Calculated properties

| Formula | System | Method | Remark | Initial-state O 1s core-level shift (CLS) from the mean O binding energy in the defect-free film [eV] | Initial-state contribution to the O 1s binding energy shift, referenced to the same atom with no defect present [eV] |
|---|---|---|---|---|---|
| amorphous InGaZnO4 (cooled at 270 K/ps) | O atom (bonded to 1 In, 1 Ga and 1 Zn; 2.84 Å from the defect) at an O vacancy holding one H (charge -1; as H on metal; the missing O was bonded to 1 In, 1 Ga and 2 Zn; nearest metals Ga at 1.9 Å, Zn at 2.4 Å, Zn at 2.5 Å, In at 2.9 Å and Ga at 3.4 Å) | r²SCAN | not checked against measurements; a learned potential made the glass; it may ionize in a larger cell; metals trap two of the electrons, and in HSE06 such forms are almost never as stable as charge +1; without the cell's charged background, about 0.2 eV higher per unit of positive charge; with the core hole its sign may differ | 0.02 | -0.03 |